compound	symmetry	system	functional	remark	E_f [eV atom⁻¹]	measured
nickel bismuthide	Cmcm	-	r²SCAN	-	0.1	NiBi (P63/mmc): formation enthalpy -1.85 kcal/mol, or -0.0401 eV/atom (298 K)
U₂Co₂Sn	P4/mbm	-	GGA-PBEsol	-	-0.2	-
Hf4Ir3Cu	I4/mmm	-	MACE-MPA-0 (machine-learned potential)	-	-0.8	-
TaNb₂O₆	P4₂/mnm	-	optB88-vdW	doubtful: it includes the strain energy of another functional's geometry	-2.9	-
Ni₃PtTiSi₃	Cmm2	-	GGA-PBEsol	-	-0.5	-
BaZnS₂	P4₂/m	-	GGA-PBEsol	-	-1.4	-
ordered LaPdAl₁.₅Ga₀.₅Ge	C2	-	r²SCAN	-	-0.8	-
Ta₃Mo₂Rh	P4/mmm	-	GGA-PBEsol	-	-0.3	-
Pt₄NiAl₂Co₃	Amm2	-	PET-OMat-S (machine-learned potential)	-	-0.4	-
Hf4GePN2	P-6m2	-	r2SCAN+SOC	doubtful: it includes the strain energy of another functional's geometry	-1.4	-
YSc₅Ni₂Zn₄	C2/m	-	GGA-PBEsol	-	-0.4	-
Ti₃Ni₄Ge₄	Immm	-	MACE-MPA-0 (machine-learned potential)	-	-0.6	-
Pd₄Cu₃InSn	Cm	-	HSE	-	-0.5	-
BaSr₃Zn₃F₁₄	P31m	-	GGA-PBEsol	-	-3.2	-
InBi₂Te₄	R-3m	-	HSE06+D3(BJ)	doubtful: it includes the strain energy of another functional's geometry	-0.2	-
K₂MgH₃F	Immm	-	SOGGA	doubtful: it includes the strain energy of another functional's geometry	-0.9	-
W₂MoSi₅C₈	R3m	-	PET-OMAD-S (machine-learned potential)	-	0.1	-
Sb2OSTe	C2/m	-	rev-vdW-DF2	-	-0.6	-
HfTaN	P4/nmm	-	MACE-MPA-0 (machine-learned potential)	-	-1.2	-
CaRh2Al2	P4/mbm	-	PET-MAD-S 1.6 (machine-learned potential)	-	-0.8	-
ordered Hf₀.₂₅Zr₀.₇₅Si₂	Cm	-	rSCAN	doubtful: it includes the strain energy of another functional's geometry	-0.6	-
Rb₄I₃BrF₄	Amm2	-	HSE	-	-1.9	-
Nb₂MoZn	P4/mmm	-	rev-vdW-DF2	doubtful: it includes the strain energy of another functional's geometry	-0.1	-
scandium polonide	P6₃/mmc	-	r²SCAN	-	-0.8	-
KTlInTiCl6	R3	-	vdW-DF	-	-1.9	-
Lu6Zn5Si	Cmmm	-	r²SCAN	-	-0.4	-
ordered NaTa₀.₅Nb₀.₅O₃	R3	-	GGA-PBEsol	-	-2.6	-
TlTaSe₃	Pnma	-	AM05	doubtful: it includes the strain energy of another functional's geometry	-0.6	-
BaAg3In4	P4/mmm	-	GGA-PBEsol	-	-0.2	-
Hf3Ni2Si4	C2/m	-	GGA-PBEsol	-	-0.8	-
Hf₂PtSe₃Te₃	Cm	2D sheet, 1L	rVV10	-	-0.7	-
Sr₃NiAu	C2/m	-	GGA-PBEsol	-	-0.3	-